First-principles data

wz-AlN with a cation-site Lu concentration of 16.7%, film orientation (0001), -2% biaxial strain, Al40Lu8N48 simulation cell, one quasi-random structure / r2SCAN+rVV10 / average Z*_Born(Al) for directions perpendicular to c: 2.57 e / mean Born effective charge of aluminum parallel to the c axis: 2.69 e / average Z*_Born(Lu) for directions perpendicular to c: 2.88 e / mean Born effective charge of lutetium parallel to the c axis: 3.08 e / average Z*_Born(N) for directions perpendicular to c: -2.63 e / mean Born effective charge of nitrogen parallel to the c axis: -2.76 e